BiInS2 in No. 11; hybrid DFT (HSE06); heat of formation -0.48 eV atom⁻¹
La5Ru19As12 in P-62m; DFT (r2SCAN); heat of formation -0.59 eV atom⁻¹